Computed values

formula  symmetry  method  ΔE_mix vs. P63mc ZrTe2 and P63mc ZrS2 [meV per atom]
Zr4TeS7  Cm  rVV10  6.553